Simulation summary

| compound | space group | case | functional | remark | result |
|---|---|---|---|---|---|
| amorphous InGaZnO with metal composition In:Ga:Zn = 3:1:1 in atomic ratio | - | - | TASK | a learned potential made the glass; not checked against measurements | mean effective mass of electrons 0.266 mₑ |
| sinoite (disilicon dinitride oxide) | - | germanium substituting for silicon, charge -1, spin 1/2, about C1 symmetry, nucleus: Ge with 1 O at 1.89 Å and 3 N at 1.89 to 1.95 Å, part of the defect and with the most spin | DD-PBE0 on HSE06 geometries | this charge is never the stable one | ⁷³Ge quadrupolar coupling constant 30.8 MHz; Voronoi spin population of the atom 0.436 electrons |
| vacancy of Li at the 180° domain wall on (11-20) in R3c LiTaO3 | - | the Y wall, charge -1, defect at (0.25, 0.25, 0.25) of the non-polar parent's rhombohedral cell, one defect per 81 Å² of wall | LDA on r2SCAN+rVV10 geometries | not checked against measurements; uncorrected for its images' field, which can attract the wall | energy of attraction between the defect and the domain wall (negative if they repel) 0.055 eV; magnitude of ΔE between the domains on either side of the wall 0.000 eV |
| hydroxylated wurtzite ZnO(0001), with 5.6 bridging OH per nm², after adsorbing 1.8 HF per nm² | - | reaction HF(g) → HF(surface, split or whole), 1.08 nm² cell | HSE06//r2SCAN+rVV10 | not checked against measurements; a rebuilt layer, which a real surface needn't reach; the polar slab has an unscreened field | average reaction energy from zero to this coverage -1.64 eV; interval-averaged reaction energy (coverage from 0.9/nm² to the current coverage) -1.62 eV |
| Mo₃Al | Pm-3n, #223 | freestanding 0.68-nm-thick (100)-oriented thin film, 5 atomic layers, both faces Al/Mo-terminated | DFT (r2SCAN) | this method missed its lab check on elements' work functions; magnetic here, unlike the bulk, perhaps spuriously | work function 4.65 eV |
| O at an interstitial site in amorphous In-Ga-Zn oxide (In:Ga:Zn = 1:3:6 at. ratio) | - | at a site where it rests at charge 0 as a peroxide ion, with O bonded to Ga at 1.93 Å, Ga at 1.95 Å, and O bonded to Zn at 1.97 Å, Zn at 2.05 Å | DFT (r2SCAN) | a learned potential made the glass; not checked against measurements, and a related check on crystals missed; the RPA puts such levels lower in energy; one site in one model | (2−/0) level's depth below the conduction band minimum 1.00 eV |
| methylated a-SiO₂ (SiOCH model) with 2.8 Si-CH₃ and 1.4 OH per nm² | - | NH3 adsorbed on a full inhibitor layer of (dimethylamino)trimethylsilane (bound by SiMe3(NMe2) + H* → SiC3H9* + C2H7N; 0.7 per nm²), 1.45 nm² cell | ωB97M-V//r2SCAN+rVV10 | r2SCAN+rVV10 missed its lab check on layers' densities and losses; one patch of a glass that a learned potential made; the slab may have a lower form | adsorption energy of the intact molecule, negative when bound -0.36 eV |
| amorphous In-Ga-Zn oxide (In:Ga:Zn = 5:1:3) | - | O atom (bonded to 3 In; to 3 In and 1 Zn without the defect; 1.38 Å from the defect) at interstitial H (charge -1; as a hydroxyl; nearest metals Zn at 2.4 Å, Ga at 2.5 Å, In at 2.6 Å, In at 2.7 Å and In at 2.8 Å) | DFT (r2SCAN) | such values missed their lab check; a learned potential made the glass; metals trap two of the electrons, and in HSE06 such forms are almost never as stable as charge +1 | electric quadrupole coupling constant C_Q of the O-17 nucleus -2.40 MHz; EFG asymmetry parameter η 0.39 |
| enol-Hacac adsorbed on clean In₀.₅Ga₀.₅As(110) | - | coverage 0.69 per nm², intact | r2SCAN+rVV10 | the alloy is an ordered stand-in | shortest O-Ga bond length between adsorbate and surface 2.08 Å; maximum adsorption-induced C–O bond length change 0.024 Å; maximum adsorption-induced O–H bond length change -0.022 Å; largest C-C bond length change upon adsorption -0.019 Å |
| the gas-phase dissociative ionization e⁻ + Te(OH)(OMe) → Te(OH) + OCH3⁺ (rearranged) + 2 e⁻ | - | - | PBE0-D3(BJ)//ωB97X-D3(BJ) | not checked against measurements | thermochemical threshold Eth(0 K) 9.57 eV |
| chlorine-passivated Si₀.₅Ge₀.₅(100)-2×1 surface with a single Cl bonded to every dimer atom | - | etch step (*Ge)(*Si)(*SiCl)GeCl + HCl(g) → (*Ge)(*Si)GeCl2 + *SiHCl (HCl breaking the Ge-Si dimer bond), at the Ge that starts bonded to Cl at 2.16, Si at 2.41, Si at 2.47 and Ge at 2.44 Å, whose 2.47 Å bond breaks, 1.22 nm² cell | r2SCAN+rVV10 | not checked against measurements; one random arrangement of the alloy | adsorption energy E_ads before reaction (negative = exothermic) -0.17 eV; reaction energy ΔEr (product relative to isolated reactants) 0.08 eV |
| Si2Cl6 adsorbed on fluorinated monoclinic HfO2(001), with 7.6 bridging F per nm² | - | coverage 0.95 per nm², intact | rev-vdW-DF2//r2SCAN+rVV10 | not checked against measurements; partly dissociated, with a bond stretched by over 18%; one of several forms of this termination; the surface is metastable, as it has a lower form | binding energy to the surface (negative if bound) -1.64 eV |